transition-state theory on RPBE//r²SCAN+rVV10 predicts that the ligand transfer F* + NbCl5 → Cl* + NbFCl4, which hands Cl to the added Al atom (originally bonded to 5 F) on α-AlF3(01-12) carrying one AlF3 adspecies (1.92 nm² cell) (remark: r2SCAN+rVV10 missed its lab check on barriers; a higher saddle may lie on the way; a lower path may exist; the barrier may be largely the molecule's release from another site; the products lie above the transition state) has a base-10 logarithm of the forward rate per unoccupied site in s⁻¹, from the gas at 1 Torr, 350 °C of -4.7, a log10 of the rate constant (s⁻¹) from the adsorbed state at 150 °C of 4.0, a log10 of the rate constant (s⁻¹) from the adsorbed state at 250 °C of 5.7 and a log10 of the rate constant (s⁻¹) from the adsorbed state at 350 °C of 6.8.

transition-state theory on r²SCAN+rVV10 predicts that the etch step (*Si)2(*SiCl)SnCl + HCl(g) → (*Si)(*SiCl)SnCl2 + *SiH (HCl breaking the Sn-Si back bond; Sn in place of the reacting Si atom) on (2×1)-reconstructed Si(100) surface with each dimer atom capped by a single Cl (1.18 nm² cell) (remark: this method missed its lab check on barriers; a higher saddle may lie on the way; a lower path may exist) has a log10 of the forward rate per vacant site (s⁻¹) from the gas at a reactant partial pressure of 1 Torr and 25 °C of -19.0, a log10 of the forward rate per vacant site (s⁻¹) from the gas at a reactant partial pressure of 1 Torr and 250 °C of -9.6, a log10 of the forward rate per vacant site (s⁻¹) from the gas at a reactant partial pressure of 1 Torr and 600 °C of -4.5, a log10 of the rate constant in s⁻¹ for reaction from the adsorbed state at 25 °C of -12.9 and a log10 of the rate constant in s⁻¹ for reaction from the adsorbed state at 250 °C of -2.5.

transition-state theory on r²SCAN+rVV10 gives the etch step CF4(g) → CF3 (on 1 Hf and 1 O) + F (on 2 Hf) (CF4 breaking its C-F bond) on clean monoclinic HfO2(001) surface (1.06 nm² cell) (remark: not checked against measurements; the surface is metastable, as it has a lower form) a base-10 logarithm of the forward rate per unoccupied site in s⁻¹, from the gas at 1 Torr, 25 °C of -17.3, a base-10 logarithm of the forward rate per unoccupied site in s⁻¹, from the gas at 1 Torr, 250 °C of -9.0, a base-10 logarithm of the forward rate per unoccupied site in s⁻¹, from the gas at 1 Torr, 600 °C of -4.4, a log10 of the rate constant (s⁻¹) from the adsorbed state at 25 °C of -12.7, a log10 of the rate constant (s⁻¹) from the adsorbed state at 250 °C of -2.0 and a log10 of the rate constant (s⁻¹) from the adsorbed state at 600 °C of 3.6.

transition-state theory on rev-vdW-DF2//r²SCAN+rVV10 predicts that the etch step H2O2(g) → H2O (near the surface, with no covalent bond to it) + O (on its neighbour Si and a further Si), with the surface's Si-Si parted (the first reaction of H2O2 near the Ge-Si back bond of (*Si)2(*SiH)GeH) on Si0.5Ge0.5(100)-(2×1), with one H on each dimer atom (at a site where one Si atom starts bonded to Si at 2.35, Ge at 2.38, Ge at 2.40, Ge at 2.41 Å, 1.22 nm² cell) (remark: r2SCAN+rVV10 missed its lab check on barriers; another bond may react more easily; one random arrangement of the alloy) has a base-10 logarithm of the forward rate per unoccupied site in s⁻¹, from the gas at 1 Torr, 25 °C of -0.9, a base-10 logarithm of the forward rate per unoccupied site in s⁻¹, from the gas at 1 Torr, 250 °C of 0.5, a base-10 logarithm of the forward rate per unoccupied site in s⁻¹, from the gas at 1 Torr, 600 °C of 1.5, a log10 of the rate constant (s⁻¹) from the adsorbed state at 25 °C of 4.9, a log10 of the rate constant (s⁻¹) from the adsorbed state at 250 °C of 7.9 and a log10 of the rate constant (s⁻¹) from the adsorbed state at 600 °C of 9.5.